Computed values

We ran r2SCAN+rVV10 on the ligand transfer O* + CCl4 → O-CCl3* + Cl*, which hands Cl to a top Ca atom (originally bonded to 5 O) on unpassivated CaO(100) surface (cell area 1.37 nm²) and found that its length of the Cl–Ca bond formed in the reaction, in the product geometry is 2.84 angstrom and its length of the C–O bond formed in the reaction, in the product geometry is 1.27 angstrom.